First-principles data

Task: estimate the TPSSh result for Rb2N3I (P4/mbm).
Answer: average volume per atom 28.0 Å³ per atom